InPO2S2 in P1 by MS2 -> hole conductivity effective mass (directional harmonic mean) 1.393 m_0
Cs4BeAs2 in R-3m by v2-sregTM -> hole conductivity effective mass (directional harmonic mean) 1.303 m_0
BaAu2 in P6/mmm by r2SCAN+SOC -> E_f -0.80 eV per atom
BaMnWO6 in P312 by rMGGAC -> hole conductivity effective mass (directional harmonic mean) 1.887 m_0, highest spin magnetic moment among all atomic sites 2.920 μB
CaZn3In in I4mm by SevenNet-l3i5 (machine-learned potential) -> atomic volume 21.3 Å³ per atom
ZrSnSe4 in P2/m by rev-vdW-DF2 -> density of states within about 0.4 eV of the Fermi energy 0.303 states/eV per atom
CsInZrF6 in C2 by PBEsol (remark: without LO-TO splitting) -> highest Γ-point phonon frequency 554 cm-1
Ni2Co3Pd in P-6m2 by HISS (remark: doubtful: the run may have ended in a false, metastable or unconverged electronic or spin state) -> atomic volume 13.4 Å³ per atom
CePdAs in P6_3/mmc by HISS -> net magnetization 0.34 μB per atom
Hf2S in P63/mmc by HSE06 (remark: doubtful) -> density of states within about 0.2 eV of the Fermi energy 0.334 states/eV per atom
Ag3Co3SeS5 in Cm by PBEsol -> incompressibility 104 GPa
Y2CoGe in Amm2 by HSE06 -> theoretical band gap 0.00 eV
CuZnIn in F-43m by HSE06 -> incompressibility 70 GPa
Rh2CuGa in Fm-3m, cell parameters taken from Rh2CuSn by PBEsol -> theoretical band gap 0.00 eV
Ge2C in I-4m2 by WC -> density of states within about 0.2 eV of the Fermi energy 0.050 states/eV per atom
La2CuAl3 in Cm by vdW-DF3-opt2 -> density of states within about 0.2 eV of the Fermi energy 0.515 states/eV per atom